## a-InGaZnO4, O atom (bonded to 3 In and 1 Zn; 2.72 Å from the defect) at an O vacancy holding two H (charge +2; as one H on metal and a hydroxyl; the missing O was bonded to 3 In and 1 Zn; nearest metals In at 2.0 Å, In at 2.3 Å, In at 2.4 Å, Zn at 2.4 Å and Zn at 3.0 Å)
r²SCAN results
remark: not checked against measurements; a learned potential made the glass; without the cell's charged background, about 0.2 eV higher per unit of positive charge; with the core hole its sign may differ
initial-state O 1s binding-energy shift (relative to its element's mean in the defect-free film): 0.37 eV
initial-state O 1s binding-energy shift (relative to the same atom without the defect): 0.50 eV